Calculated properties

- CdLaPSe (space group P3̄m1): r2SCAN+rVV10 magnetic moment 0.0 μB per atom
- Sr3MgHfSi3O12 (space group Ia-3): HSE06 calculated energy gap 5.3 eV
- TiAl₂Li₂Si₃O₁₂ (space group P2₁): r2SCAN ΔHf -3.0 eV atom⁻¹
- brannerite-type V₂MgO₆ (space group C2/m): r2SCAN r2SCAN high-frequency relative permittivity 4.67